First-principles data

ZnInGaO4 (space group R3m), modeled as an ordered crystal, T = 300 K, within the RTA
functional: HSE06 (partly with r²SCAN force constants) + Boltzmann transport (3- and 4-phonon and isotope scattering)
remark: the real, disordered material conducts heat much less well
phonon mean-free-path threshold below which 50% of heat conduction occurs: 150 nm